First-principles data

| formula | space group | system | method | remark | result | measured |
|---|---|---|---|---|---|---|
| Al2Zn2Mg | I4/mmm, tetragonal | nickel-for-zinc substitution, substitution level 1/10 | PBEsol | - | density of states within about 0.4 eV of the Fermi level 0.354 states/eV per atom | - |
| La8Sb5Te | I-4 | Mo substituting for Sb (site 2 of 2), 1 in 10 | r2SCAN | - | lattice constant a 9.724 Å; lattice constant c 9.671 Å; mean distance from the doped site to its 8 nearest neighbours 3.165 Å; change in volume per atom -0.198 % | - |
| SrPd4Si2 | P42/mnm | - | PBEsol | - | density of states within about 0.4 eV of the Fermi level 0.457 states/eV per atom; shear modulus (Hill average) 55.80 GPa; Young's modulus (Hill average) 147.9 GPa; elastic constant C11 184.4 GPa; elastic constant C12 110.3 GPa; elastic constant C13 118.0 GPa | - |
| Al4PtRh3 | Pmmm, orthorhombic | - | r2SCAN | doubtful: the k-mesh, or the interpolation on it, may be too coarse | lattice constant a 3.205 Å; lattice constant b 4.108 Å; lattice constant c 8.219 Å | - |
| AgPd4Ca5 (110) | P4/mmm, tetragonal | 5.0 Å thick film | LDA | - | work function 3.0 eV | - |
| GaBNP | - | freestanding sheet | HSE06 | - | electron affinity 3.7 eV | - |
| RbHg2InTe4 | I222 | neutral Hg-on-In antisite, 32-atom cell | LDA | doubtful: the moment doesn't fit the electron count, so bands are partly filled on this k-mesh | net spin moment of the cell 0.899 μB; largest spin moment on one atom 0.155 μB | - |
| Rh2Sc3Mg3 | P-62m, hexagonal | neutral scandium-site vacancy, 24-atom supercell | HSE06 | - | density of states within about 0.4 eV of the Fermi level 0.529 states/eV per atom | - |
| pyrite-type GeN2 (001) | Pa-3, cubic | 11.7 Å thick film | PBEsol | - | calculated band gap 1.1 eV | - |
| Rb2NbSeCl5 | I4mm | - | DD-RSH-CAM | - | calculated widest gap near the Fermi level 3.764 eV; calculated gap between filled and empty levels 3.764 eV | - |
| HfGa2-type Al2Ti | - | tungsten-for-titanium substitution, substitution level 1/8 | SCAN | - | density of states within about 0.4 eV of the Fermi level 0.467 states/eV per atom | - |
| GaZn3Ca (100) | I4mm, tetragonal | 6.3 Å thick film | WC | - | density of states within about 0.2 eV of the Fermi level 0.543 states/eV per atom | - |
| MgAl10O16 | R3m | neutral Mg-on-Al antisite (site 3 of 6), 27-atom cell | r2SCAN | - | net spin moment of the cell 0.999 μB; largest spin moment on one atom 0.119 μB | - |
| Ni4TiHf2Ge4 | Immm, orthorhombic | neutral nickel-on-germanium antisite (9-fold site), pure-element reservoirs, 33-atom supercell | HSE06 | doubtful: it includes the strain energy of another functional's geometry | formation energy 2.4 eV | - |
| Ti4N | Pm-3m, cubic | neutral native titanium interstitial, N-rich case, periodic cell with 35 atoms | HSE06 | doubtful: it includes the strain energy of another functional's geometry | formation energy 5.0 eV | - |
| orthorhombic SiSe2 | - | manganese-for-silicon substitution, substitution level 1/12 | r2SCAN+D3(BJ) | - | calculated widest gap near the Fermi level 1.012 eV; calculated gap between filled and empty levels 0.586 eV | undoped SiSe2 (phase not stated): band gap = 2.4 eV |